* LaRh$_3$ (R-3m), r2SCAN structure: PBEsol + Boltzmann transport with a constant relaxation time (remark: the same calculation in r2SCAN missed its lab check on Hall coefficients for a constant mean free path) ordinary weak-field Hall coefficient at 295 K (negative if electron-like) (field along a) 1.20 ×10⁻¹⁰ m³/C, ordinary weak-field Hall coefficient at 295 K (negative if electron-like) (field along c) 1.76 ×10⁻¹⁰ m³/C, ordinary weak-field Hall coefficient at 295 K (negative if electron-like) (averaged over directions) 1.38 ×10⁻¹⁰ m³/C
* InLaPt$_4$ (F-43m), r2SCAN structure: LAK + Boltzmann transport with a constant mean free path (remark: the same calculation in r2SCAN missed its lab check; the mean Hall coefficient's sign depends on the scattering that is assumed) ordinary weak-field Hall coefficient at 295 K (negative if electron-like) -0.801 ×10⁻¹⁰ m³/C